Simulation summary

SnAl<sub>2</sub>Cd<sub>3</sub>O<sub>8</sub> (Cm, no. 8), neutral V<sub>Cd</sub> center (site 2 of 3), 28-atom host supercell, chemical potentials taken from the elemental phases
functional: PBEsol+D3(BJ)
remark: doubtful: it includes the strain energy of another functional's geometry
formation energy E<sub>f</sub>: 5.47 eV

B20 NiSi (P213), neutral Si vacancy, 32-atom cell, Ni-rich
functional: WC
remark: doubtful: it includes the strain energy of another functional's geometry
formation energy E<sub>f</sub>: -1.20 eV

Hf2S2SeTe (Pm), neutral Te vacancy, 24-atom cell, from the pure elements
functional: rev-vdW-DF2
formation energy E<sub>f</sub>: 2.39 eV

BiSbSe2Te (R3m), neutral Te vacancy, 35-atom cell, from the pure elements
functional: MACE-MPA-0+D3(BJ) (machine-learned potential)
formation energy E<sub>f</sub>: 1.58 eV

Al<sub>2</sub>GaInO<sub>6</sub> (Cm, no. 8), neutral V<sub>O</sub> center (site 3 of 6), 30-atom host supercell, chemical potentials taken from the elemental phases
functional: DFT (r2SCAN)
remark: doubtful: it includes the strain energy of another functional's geometry
formation energy E<sub>f</sub>: 4.37 eV

Zr<sub>2</sub>CN (P4/nmm, no. 129), neutral C<sub>i</sub> center, 32-atom host supercell, chemical potentials taken from the elemental phases
functional: PET-MAD-S 1.6 (machine-learned potential)
formation energy E<sub>f</sub>: 3.99 eV

NaK<sub>4</sub>Cl<sub>5</sub> (C2/m, no. 12), neutral Li<sub>i</sub> center, 30-atom host supercell, chemical potentials taken from the elemental phases
functional: PET-OMat-S (machine-learned potential)
formation energy E<sub>f</sub>: 0.54 eV

VGaY<sub>2</sub>O<sub>7</sub> (Cm, no. 8), neutral v<sub>O</sub> center (site 1 of 5), 33-atom host supercell, chemical potentials taken from the elemental phases
functional: DFT-PBEsol
formation energy E<sub>f</sub>: 5.47 eV

NbKO<sub>3</sub> (Amm2, no. 38), neutral V<sub>O</sub> center (6-fold site), 30-atom host supercell, chemical potentials taken from the elemental phases
functional: DFT-PBE
formation energy E<sub>f</sub>: 5.16 eV

NiSi3P4 (I-42m), neutral Ni-on-Si antisite (site 2 of 2), 32-atom cell, from the pure elements
functional: DFT (LDA)
remark: doubtful: it includes the strain energy of another functional's geometry
formation energy E<sub>f</sub>: 0.25 eV

Al<sub>5</sub>PSbAs<sub>3</sub> (P1, no. 1), neutral V<sub>As</sub> center (site 1 of 3), 30-atom host supercell, chemical potentials taken from the elemental phases
functional: DFT-PBE
remark: doubtful: it includes the strain energy of another functional's geometry
formation energy E<sub>f</sub>: 3.56 eV

WO<sub>3</sub> (P-42<sub>1</sub>m, no. 113), neutral V<sub>W</sub> center, W-rich limit, 32-atom supercell
functional: DFT-PBE
formation energy E<sub>f</sub>: 12.39 eV

GaInCdO<sub>4</sub> (Imma, no. 74), neutral V<sub>In</sub> center, 28-atom host supercell, chemical potentials taken from the elemental phases
functional: MACE-MPA-0 (machine-learned potential)
formation energy E<sub>f</sub>: 8.16 eV

SnSi5C6 (P3m1), neutral C interstitial, 36-atom cell, from the pure elements
functional: DFT-PBE
formation energy E<sub>f</sub>: 5.21 eV

Ge<sub>3</sub>Si<sub>3</sub>N<sub>8</sub> (R-3m, no. 166), neutral Ge<sub>Si</sub> center (4-fold site), 28-atom host supercell, chemical potentials taken from the elemental phases
functional: DFT (LDA)
formation energy E<sub>f</sub>: 1.92 eV

Ge<sub>3</sub>Si (P3m1, no. 156), neutral V<sub>Ge</sub> center (site 5 of 6), Si-rich limit, 32-atom supercell
functional: DFT-PBEsol
formation energy E<sub>f</sub>: 2.13 eV

Ge<sub>2</sub>Sc<sub>2</sub>Te<sub>5</sub> (P-3m1, no. 164), neutral V<sub>Te</sub> center (next to 6 Ge), 36-atom host supercell, chemical potentials taken from the elemental phases
functional: PET-OMAD-S (machine-learned potential)
remark: doubtful: it includes the strain energy of another functional's geometry
formation energy E<sub>f</sub>: 2.31 eV

MoW<sub>2</sub> (P-3m1, no. 164), neutral Mo<sub>W</sub> center, Mo-rich limit, 27-atom supercell
functional: DFT-PBE
formation energy E<sub>f</sub>: -0.02 eV

CoAl3 (P4/mmm), neutral Al vacancy (13-fold site), 32-atom cell, Co-rich
functional: SCAN
remark: doubtful: it includes the strain energy of another functional's geometry
formation energy E<sub>f</sub>: 2.01 eV

WMo3S6Se2 (P-6m2), neutral Mo vacancy (site 2 of 2), 36-atom cell, from the pure elements
functional: PBE+D3(BJ)
formation energy E<sub>f</sub>: 6.83 eV

ZrSeTe (P3m1, no. 156), neutral Se<sub>Zr</sub> center, 27-atom host supercell, chemical potentials taken from the elemental phases
functional: optB88-vdW
remark: doubtful: it includes the strain energy of another functional's geometry
formation energy E<sub>f</sub>: 3.97 eV

rutile MnO<sub>2</sub>, neutral V<sub>O</sub> center, Mn-rich limit, 24-atom supercell
functional: DFT-PBEsol
formation energy E<sub>f</sub>: 0.37 eV

HgCd<sub>5</sub>S<sub>6</sub> (Pm, no. 6), neutral V<sub>S</sub> center (site 3 of 6), 24-atom host supercell, chemical potentials taken from the elemental phases
functional: MACE-MPA-0 (machine-learned potential)
formation energy E<sub>f</sub>: 1.74 eV

Sc3Al2N5 (C2/m), neutral Al-on-Sc antisite (site 1 of 2), 30-atom cell, from the pure elements
functional: DFT-PBEsol
formation energy E<sub>f</sub>: 1.65 eV

Al<sub>4</sub>NiTi (Amm2, no. 38), neutral Al<sub>Ni</sub> center, 36-atom host supercell, chemical potentials taken from the elemental phases
functional: SevenNet-0 (machine-learned potential)
formation energy E<sub>f</sub>: 0.63 eV

In5AlAs6 (P1), neutral As vacancy (site 3 of 6), 36-atom cell, from the pure elements
functional: DFT-PBEsol
formation energy E<sub>f</sub>: 2.93 eV

SnSi<sub>2</sub>Ge<sub>3</sub> (Imm2, no. 44), neutral V<sub>Ge</sub> center (next to 2 Ge and 2 Si), 30-atom host supercell, chemical potentials taken from the elemental phases
functional: DFT (r2SCAN)
remark: doubtful: it includes the strain energy of another functional's geometry
formation energy E<sub>f</sub>: 3.54 eV

NbTaLi<sub>2</sub>O<sub>6</sub> (R3, no. 146), neutral Li<sub>Nb</sub> center, 40-atom host supercell, chemical potentials taken from the elemental phases
functional: MACE-MPA-0 (machine-learned potential)
formation energy E<sub>f</sub>: 11.41 eV

Sb<sub>4</sub>STe<sub>5</sub> (P1, no. 1), neutral V<sub>Sb</sub> center (site 2 of 4), 30-atom host supercell, chemical potentials taken from the elemental phases
functional: r2SCAN+D4
remark: doubtful: it includes the strain energy of another functional's geometry
formation energy E<sub>f</sub>: 1.27 eV

Li<sub>2</sub>CSe<sub>3</sub> (P6<sub>3</sub>/mcm, no. 193), neutral V<sub>Se</sub> center, 36-atom host supercell, chemical potentials taken from the elemental phases
functional: DFT-PBE
remark: doubtful: a reported test of magnetic order or of stability may not show what is said of it
formation energy E<sub>f</sub>: -0.23 eV

post-perovskite IrCaO<sub>3</sub>, neutral B<sub>i</sub> center, 30-atom host supercell, chemical potentials taken from the elemental phases
functional: SevenNet-0 (machine-learned potential)
formation energy E<sub>f</sub>: -1.67 eV

SnSi<sub>4</sub>C<sub>5</sub> (P3m1, no. 156), neutral H<sub>i</sub> center, 40-atom host supercell, chemical potentials taken from the elemental phases
functional: DFT-PBE
formation energy E<sub>f</sub>: 1.91 eV